Simulation summary

[PBE0-D3(BJ)//ωB97X-D3(BJ)] gas-phase dissociative ionization e⁻ + GeMeBr2 → GeMeBr + Br⁺ + 2 e⁻ (remark: not checked against measurements): thermochemical threshold energy at 0 K = 13.95 eV
[ωB97M-V//ωB97X-D3(BJ)] gas-phase dissociative ionization e⁻ + RhCp(CO)(PF3) → RhCp(CO)⁺ + PF3 + 2 e⁻ (remark: not checked against measurements): thermochemical threshold energy at 0 K = 9.02 eV